Computed values

We ran r²SCAN on the asymmetric 22.6° grain boundary (13 -11 3)/(7 13 -9) (Σ13) in L12 Al3Sc and found that its excess volume per area is 0.44 Å, its shortest Al-Al distance is 2.55 Å, its shortest Al-Sc distance is 2.71 Å and its shortest Sc-Sc distance is 3.02 Å.